Computed values

[rev-vdW-DF2] PdZr2Sb3 (P-4m2): volume = 22.4 Å³/atom